Within r²SCAN, the Ti-Pt-Ag compound Ti6PtAg (Pm-3) is found to have a room-temperature resistivity of 62.7 μΩ cm. AlGa4As3N2 (C2) (under an applied pressure of 8 GPa) was studied in HSE06, where its frequency of the lowest Γ-point optical mode (negative values denote imaginary frequencies) equals 108.3 cm⁻¹. Within r2SCAN+rVV10, calcium bismuth selenide (Ca3Bi2Se6) (R-3m) is found to have a density of 5.580 g cm⁻³, a ⟨dNN⟩ of 2.911 Å, a unit-cell edge length a of 4.166 Å, a unit-cell edge length c of 60.11 Å and an average Ca-site bond length (6 nearest neighbors) of 2.947 Å. Within r²SCAN, barium magnesium copper phosphide (Ba3Mg2Cu2P4) (P-3m1) is found to have a frequency of the lowest Γ-point optical mode (negative values denote imaginary frequencies) of 52.33 cm⁻¹. Within HSE06, Pb4ZnS5 (R-3m) is found to have a frequency of the lowest Γ-point optical mode (negative values denote imaginary frequencies) of -52.13 cm⁻¹. sodium zinc oxide (Na2ZnO2) (I4/mmm) was studied in r²SCAN, where its average lattice thermal conductivity at room temperature equals 5.656 W/m·K, its κL (⊥ c, 300 K) equals 5.173 W/m·K, its phonon thermal conductivity along the c-axis at room temperature equals 6.622 W/m·K and its orientation-averaged phonon thermal conductivity at room temperature for isotopically pure material equals 5.777 W/m·K. HfW2N2 (Immm) was studied in r²SCAN, where its room-temperature resistivity equals 31.2 μΩ cm. Within HSE06, Be3ZnSeTe3 (Pm) (+2% biaxial strain in the (100) plane, other dimensions held) is found to have a ⟨dNN⟩ of 2.403 Å, a shortest Se–neighbor distance in the first coordination shell of 2.303 Å and a longest Se–X distance (X = first-shell neighbor) of 2.492 Å. Within LDA, the Hf-Pt-Al compound HfPtAl (P6_3/mmc) (remark: doubtful: it includes the strain energy of another functional's geometry) is found to have a heat of formation of -0.91 eV atom⁻¹. ordered ZnS0.5Te0.5 (R3m) was studied in HSE06, where its calculated Eg equals 1.21 eV. Measurements on ZnS0.5Te0.5 (alloy) find a band gap of 2.36 eV. Within r²SCAN, zinc-blende BeS (F-43m) (+2% biaxial strain in the (110) plane) (remark: without LO-TO splitting) is found to have a highest phonon wavenumber at q = 0 (without LO–TO splitting) of 546 cm⁻¹. Sn5GeSi3C (Cm) (under an applied pressure of 0.5 GPa) was studied in r²SCAN (remark: without LO-TO splitting), where its highest phonon wavenumber at q = 0 (without LO–TO splitting) equals 551 cm⁻¹. lithium yttrium telluride (LiYTe2) (I4_1/amd) was studied in PBEsol, where its frequency of the lowest Γ-point optical mode (negative values denote imaginary frequencies) equals 43.87 cm⁻¹. Within HSE06, Mg3BN3 (P4/mmm) (+3.6% shear deformation between [110] and [001]) is found to have a calculated minimum direct band gap of 1.566 eV. Within r²SCAN, CuSrLiCl3F3 (P1) (remark: not the ground state) is found to have a Cl–neighbour distance averaged over the 2 closest atoms of 2.387 Å. Within HSEsol, the Ta-Fe compound Ta5Fe (P4/mmm) (-1.2% biaxial strain parallel to (100)) is found to have a volume per atom of 16.5 A^3/atom. bismuth gallium fluoride (BiGaF6) (R-3) was studied in HSE06, where its calculated Eg equals 6.22 eV. Within RS-DDH, Zn4BeSe3Te2 (Imm2) (-1% [010] uniaxial strain) is found to have a calculated minimum direct band gap of 2.302 eV. Within PET-OMat-S (machine-learned potential), mercury gallium bismuth telluride (HgGa4Bi4Te) (R3m) (remark: without LO-TO splitting) is found to have a highest phonon wavenumber at q = 0 (without LO–TO splitting) of 181 cm⁻¹. Within PBEsol, pyroxene-type GaBiO3 (-1.2% [001] uniaxial strain) is found to have an energy difference ΔE with respect to the unstrained lattice of 0.395 meV atom⁻¹ and a σ (uniaxial, tension positive) of -0.763 GPa. Lu2H2ClI3 (P3m1) was studied in r2SCAN+D3(BJ), where its me* equals 0.78 m₀. Within r²SCAN, Zn4CsP2As (P4/mmm) is found to have a me* of 0.22 m₀. Within B1WC, Ba2TcH7 (Cm) (+2.25% shear strain between [001] and [010]) is found to have a calculated minimum direct band gap of 2.876 eV, an energy difference ΔE with respect to the unstrained lattice of 0.203 meV atom⁻¹ and a σ_shear of 0.198 GPa. barium calcium beryllium antimonide (BaCaBeSb2) (Cmc2_1) (+0.8% biaxial strain parallel to (100)) was studied in PET-OMat-S (machine-learned potential), where its frequency of the lowest Γ-point optical mode (negative values denote imaginary frequencies) equals 51.39 cm⁻¹. Within HSE06+D3, ICl3 (P-1) (under an applied pressure of 6 GPa) is found to have a calculated Eg of 2.50 eV. Li3MoO3F3 (R3) (+2% biaxial strain in the (0001) plane) was studied in PBEsol, where its energy difference ΔE with respect to the unstrained lattice equals 3.383 meV atom⁻¹ and its mean in-plane stress σ∥ (positive = tensile) equals 2.566 GPa. NbSi2 (Cmcm) was studied in PET-OMat-S (machine-learned potential) (remark: without LO-TO splitting), where its highest phonon wavenumber at q = 0 (without LO–TO splitting) equals 422 cm⁻¹. GaBa2SbO6 (Fm-3m) was studied in HSE06, where its heat of formation equals -2.28 eV atom⁻¹. Within rVV10, NbZnI4 (C2/m) is found to have a frequency of the lowest Γ-point optical mode (negative values denote imaginary frequencies) of 49.90 cm⁻¹. LiScNiSi (F-43m) was studied in r²SCAN (remark: doubtful), where its direction-averaged optical dielectric constant equals 18.74 and its n∞ (orientational average) equals 4.329. GaBr2I (P-1) was studied in HSE06+D3, where its calculated Eg equals 4.02 eV. Sc2MgGeO6 (P-3m1) (under biaxial strain of +1.6% in the (0001) plane, other dimensions fixed) was studied in r²SCAN, where its calculated Eg equals 0.00 eV.